We ran r2SCAN+SOC on Ca4N6SbTa (C2, #5) and found that its hole conductivity effective mass (directional harmonic mean) is 0.532 m0.

When Mg3Ta2O8 (R-3m) is calculated with PBEsol (remark: doubtful), the hole conductivity effective mass (directional harmonic mean) is 2.427 m0.

When BiGeTe3 (R-3, #148) is calculated with r2SCAN+D3(BJ)-ATM, the hole conductivity effective mass (directional harmonic mean) is 0.609 m0.

When GeSi3Sn4 (Cm, #8) is calculated with r2SCAN, the hole conductivity effective mass (directional harmonic mean) is 0.077 m0, the maximum zone-centre vibrational frequency of the computational cell is 349.2 cm-1 and the excess enthalpy over a mechanical mixture of Cm Ge5Si3 and Cm Sn5Si3 is 8.785 meV atom⁻¹.

We ran optPBE-vdW on AlAuHf (F-43m, #216) (remark: doubtful) and found that its hole conductivity effective mass (directional harmonic mean) is 1.061 m0.

When I6In2RbY (R3, #146) is calculated with PBEsol, the hole conductivity effective mass (directional harmonic mean) is 0.659 m0, the shear modulus (VRH average) is 2.09 GPa, the Hill-averaged Young's modulus is 5.91 GPa, the second-order elastic constant C11 is 16.11 GPa and the second-order elastic constant C12 is 13.88 GPa.

When BCdCl2CsO3Zn (R3, #146) is calculated with LDA, the hole conductivity effective mass (directional harmonic mean) is 2.326 m0, the shear modulus (VRH average) is 10.19 GPa, the Hill-averaged Young's modulus is 27.81 GPa, the maximum zone-centre vibrational frequency of the computational cell is 1257 cm-1, the excess enthalpy over a mechanical mixture of R32 CsZn2BO3Cl2 and R32 CsCd2BO3Cl2 is -0.195 meV atom⁻¹ and the Poisson's ratio from the Hill-averaged bulk and shear moduli is 0.364.

We ran mTASK on CuFrO2 (Cmcm, #63) (remark: doubtful) and found that its hole conductivity effective mass (directional harmonic mean) is 3.859 m0.